DFT results

At the r2SCAN+rVV10 level, the reaction Ge-S + HCl → Ge-Cl + H-S of one molecule with one Ge-S bond in glassy GeS2 (prior to gas exposure, at one typical 2.22 Å bond between the Ge to be attacked (bound to 4 S) and the leaving S (bound to 2 Ge, bond angle 106°)) (remark: a learned potential made the glass) shows a QTAIM charge of the attacked Ge center of 1.41 e and an atoms-in-molecules (AIM) net charge of the leaving sulfur of -0.70 e.